## F adatom on a bare Cu(100) slab, surface coverage 0.99 /nm²
vdW-DF2 results
remark: the same calculation in r2SCAN+rVV10 missed its lab check
adsorption energy (negative if bound): -4.04 eV
adsorption energy (against half a free F2 molecule): -3.13 eV